First-principles data

Compound	Space group	Method	Formation energy [eV per atom]	measured
Sc-Pt-In compound Sc3Pt4In4	#71	r²SCAN	-0.90	-
Y2RhSi3 (yttrium rhodium silicide)	#191	r²SCAN	-1.00	-
Ti12In3Sb	Pmmm	r²SCAN	-0.24	-
Mn2CoSnC	C2/m	r²SCAN	0.02	-
Y8C3S	#166	r2SCAN+rVV10	-0.69	-
AcSnRuO6 (actinium tin ruthenium oxide)	#163	r²SCAN	-2.13	-
CsSrNp2O7 (cesium strontium neptunium oxide)	#123	r²SCAN	-3.05	-
MgTi5Rh6	Immm	r²SCAN	-0.79	-
C2H8N2O7V2Zn2	#4	r2SCAN+U+rVV10	-1.16	-
C40H34N4	#2	r2SCAN+rVV10	0.02	-
La3CuGa	P21/m	r²SCAN	-0.29	-
MgAsS3	C2/m	r2SCAN+rVV10	-0.70	-
MnTiO3 (manganese titanium oxide)	#12	r2SCAN+U	-2.76	MnTiO3 (R-3): formation enthalpy = -1355.6 kJ/mol (298 K)
C4H8N2O2S	#2	r2SCAN+rVV10	-0.16	-
YbRuIrSi2	I-4m2	r²SCAN	-1.02	-
Rh-Ir-Zn compound Rh3IrZn	#12	r²SCAN	-0.11	-